DFT results

At the r2SCAN level, ScNi4Ag [F-43m] shows a cell volume per atom of 12.9 Å³ per atom.
At the r2SCAN level, monoclinic Cu2MnS3 [C2/m] shows a n(Cu 3d) per atom summed over filled states of 9.6, a mean energy of the filled copper 3d states measured from the Fermi level of -2.72 eV, a n(Mn 3d) per atom summed over filled states of 5.3, a mean energy of the filled manganese 3d states measured from the Fermi level of -3.36 eV, a n(S 3p) per atom summed over filled states of 4.8 and a mean energy of the filled sulfur 3p states measured from the Fermi level of -3.73 eV.
At the r2SCAN level, cubic CeAgCd2 [Fm-3m] shows a cell volume per atom of 23.4 Å³ per atom.
According to HSE06, orthorhombic Ni5Pt3 [Cmmm] has a theoretical band gap E_g of 0.00 eV.
According to r2SCAN, tetragonal ThRuAsN [P4/nmm] has a cell volume per atom of 18.0 Å³ per atom.
According to r2SCAN, tetragonal Ru2NbSn [I4/mmm] has a real part ε_1 of the complex permittivity for 633 nm light of 28 and an imaginary part of the dielectric function at 633 nm of 23.
According to r2SCAN, YHfZn2 [P4/mmm] (remark: metallic, and in good metals electrons carry most of the heat) has a Wiedemann–Franz estimate of the electron thermal conductivity in PBEsol at room temperature of 14 W/mK, a B/G ratio of 1.98, a longitudinal wave velocity of 4.28 km s⁻¹, a transverse sound velocity of 2.35 km s⁻¹, a mean sound velocity v_m of 2.62 km s⁻¹, a θ_Debye of 288 K and a lower limit of lattice thermal conductivity of 0.68 W/mK.
According to r2SCAN, hexagonal MgAu6Zn6 [P6/mmm] has a Zn–Zn nearest-neighbor distance of 2.62 Å, a nearest-neighbour Au–Zn distance of 2.67 Å and a nearest-neighbour Mg–Au distance of 2.95 Å.
At the r²SCAN shifted to the HSE06 gap level, orthorhombic KYbMo2O8 [Pbcn] shows a direct absorption edge (α = 1 μm⁻¹) of 4.51 eV, a theoretical absorption onset relative to the band gap of 0.13 eV, a direct absorption edge (α = 10 μm⁻¹) of 7.72 eV, an absorption coefficient at 589 nm from direct transitions of 0.00 per μm and a theoretical maximum power conversion efficiency of a 0.5 μm thick solar cell from direct absorption of 0.0 %.
According to r2SCAN, orthorhombic LuFeH5 [Cmcm] has an electron DOS mass m_de of 5.1 m_e, an effective density of states in the conduction band at room temperature of 2.9e+20 per cm³, an energy offset of the second conduction band from the first of 0.16 eV, a m_h of 8.6 m_e, a hole DOS effective mass of 19 m_e and a N_v at room temperature of 2.1e+21 per cm³.
According to r2SCAN, cubic ZnAl7 [Fm-3m] has an imaginary dielectric function ε_2 (interband only) at 0.5 eV of 148, an imaginary dielectric function ε_2 (interband only) at 0.75 eV of 93, an imaginary dielectric function ε_2 (interband only) at 1 eV of 50, an imaginary dielectric function ε_2 (interband only) at 1.25 eV of 25, an imaginary dielectric function ε_2 (interband only) at 1.5 eV of 19 and an imaginary dielectric function ε_2 (interband only) at 2 eV of 39.
At the r2SCAN level, Ba2Rh3Ge [R-3m] shows a V_zz at the Ge nucleus of -5.79 ×10²¹ V/m², a Ge-site field-gradient asymmetry parameter of 0.00, a magnitude of e²qQ/h at the Ge site of 27.5 MHz and a highest pure quadrupole resonance frequency of germanium of 4.58 MHz.
At the r²SCAN with spin–orbit coupling level, orthorhombic WCr2Si6 [C222] shows an energy separation of the spin-split valence bands of 2 meV, an α (VB spin splitting) of 0.12 eV Å and a spin-orbit-induced spin splitting in the conduction band of 0.00 meV.
At the r²SCAN+rVV10 level, triclinic C22H24O6S2 [P-1] shows an avg. Bader vol. (C) of 9.0 Å3, an avg. Bader vol. (H) of 6.0 Å3, an avg. Bader vol. (O) of 14.9 Å3 and an avg. Bader vol. (S) of 26.1 Å3.
At the r2SCAN level, La2AgIn3 [P3m1] shows a N_5d(E_F) of La in states/(eV·La atom) of 0.22, a N_4f(E_F) of La in states/(eV·La atom) of 0.017, a N_4d(E_F) of Ag in states/(eV·Ag atom) of 0.017, a N_5s(E_F) of In in states/(eV·In atom) of 0.005 and a N_5p(E_F) of In in states/(eV·In atom) of 0.064.
According to r2SCAN, monoclinic Ba2IrO4 [P21/c] has an avg. Bader vol. (Ba) of 24.7 Å3, an avg. Bader vol. (Ir) of 18.1 Å3 and an avg. Bader vol. (O) of 15.1 Å3.
At the r2SCAN level, Ca3Rh6P5 [Pmmn] shows a ρλ product along the least favorable axis of 42.8 ×10⁻¹⁶ Ω m².
According to r2SCAN, triclinic YAgMo2O8 [P-1] has a 44 component of the elastic stiffness tensor in Voigt notation of 31.9 GPa, a 55 component of the elastic stiffness tensor in Voigt notation of 41.0 GPa, a 66 component of the elastic stiffness tensor in Voigt notation of 40.9 GPa, a 14 component of the elastic stiffness tensor in Voigt notation of 0.9 GPa, a 15 component of the elastic stiffness tensor in Voigt notation of 7.8 GPa and a 16 component of the elastic stiffness tensor in Voigt notation of 38.1 GPa.
According to r2SCAN, AgAu5Zn6 [Immm] has an imaginary dielectric function ε_2 (interband only) at 3 eV of 10 and an imaginary dielectric function ε_2 (interband only) at 5 eV of 3.4.
At the r2SCAN level, monoclinic Y(SeO3)2 [P21/c] shows a cell volume per atom of 14.6 Å³ per atom.
According to r2SCAN, orthorhombic Mg8CoAg2 [Immm] has an unscreened plasma frequency of 3.84 eV, a root mean square (RMS) electron velocity on the Fermi surface of 5.52 ×10⁵ m/s, a figure of merit ρ_0λ of 20.6 ×10⁻¹⁶ Ω m², a ħω_p,min of 3.53 eV, a plasma frequency along the direction where it is highest of 4.11 eV and a resistivity × MFP along the best axis of 18.1 ×10⁻¹⁶ Ω m².
According to r2SCAN, orthorhombic Ba2Pt3Zn5 [Ibam] has an imaginary dielectric function ε_2 (interband only) at 3 eV of 9.0 and an imaginary dielectric function ε_2 (interband only) at 5 eV of 4.3.
At the r2SCAN level, tetragonal LaAgGa5 [P4/mmm] shows a ⟨q_Bader⟩(La) of 1.27 e, a ⟨q_Bader⟩(Ag) of -0.60 e and a ⟨q_Bader⟩(Ga) of -0.13 e.
At the r2SCAN level, orthorhombic Tb2GeB2O8 [Pbcn] shows a n(Tb 5d) per atom summed over filled states of 1.1, a DOS-weighted average of E − E_VBM over occupied Tb 5d states of -2.62 eV, a n(Ge 4s) per atom summed over filled states of 0.5, a DOS-weighted average of E − E_VBM over occupied Ge 4s states of -7.07 eV, a n(Ge 4p) per atom summed over filled states of 1.0 and a DOS-weighted average of E − E_VBM over occupied Ge 4p states of -4.01 eV.
According to r²SCAN+U shifted to the HSE06 gap, tetragonal FrBa2Cr2F11 [I4/mmm] has a refractive index extrapolated to infinite wavelength of 1.51, a high-frequency dielectric constant of 2.29, a RI at 589 nm of 1.52, a long-wavelength Δn of 0.006, a birefringence value (Δn) at λ = 589 nm of 0.006 and a V_d of 79.
According to r²SCAN+U, monoclinic FeP3O9 [Cc] has a modulus of rigidity (G) of 49.1 GPa, a Young's modulus (Y) of 115 GPa, a negative ratio of transverse to axial strain of 0.17, a D_calc of 3.05 g/cm3, a K of 56.3 GPa and a universal elastic anisotropy index of 0.27. Experiment gives FeP3O9 (amorphous) a density of 2.8 g/cm³ (melt-quenched glass).
At the r²SCAN+rVV10 level, orthorhombic BeHI [Cmc21] shows an avg. Bader vol. (Be) of 2.3 Å3, an avg. Bader vol. (H) of 10.9 Å3 and an avg. Bader vol. (I) of 46.6 Å3.
According to HSE06, orthorhombic Sc2PaIO8 [Cmmm] has a theoretical band gap E_g of 3.04 eV.
At the r²SCAN+rVV10 level, orthorhombic Cs2SiAs2 [Ibam] shows an electron DOS mass m_de of 2.5 m_e, an effective density of states in the conduction band at room temperature of 9.9e+19 per cm³, an energy offset of the second conduction band from the first of 0.00 eV, a m_h of 0.81 m_e, a hole DOS effective mass of 0.90 m_e and a N_v at room temperature of 2.2e+19 per cm³.
According to r²SCAN+rVV10, monoclinic PbEuI4 [C2/m] has a Eu spin moment magnitude (with SOC) of 6.89 μ_B and a net spin moment with SOC of 6.97 μB per formula unit.
According to r2SCAN, monoclinic CrZr2S4 [C2/m] has a magnitude of e²qQ/h at the Zr site of 13.8 MHz and a highest pure quadrupole resonance frequency of zirconium of 4.13 MHz.
According to r2SCAN, rhombohedral ordered Na0.5Li0.5CdCl3 [R3] has an electron DOS mass m_de of 0.45 m_e, an effective density of states in the conduction band at room temperature of 7.6e+18 per cm³, an energy offset of the second conduction band from the first of 2.80 eV, a m_h of 4.5 m_e, a hole DOS effective mass of 17 m_e and a N_v at room temperature of 1.7e+21 per cm³.